DFT results

Q: What does PBEsol give for TiTaGe2 (Pmm2, no. 25) (in the TiTaSi2 lattice)?
A: The avg. NN distance rNN is 2.579 angstrom and the average distance from the Ge site to its 12 nearest neighbors is 2.788 angstrom.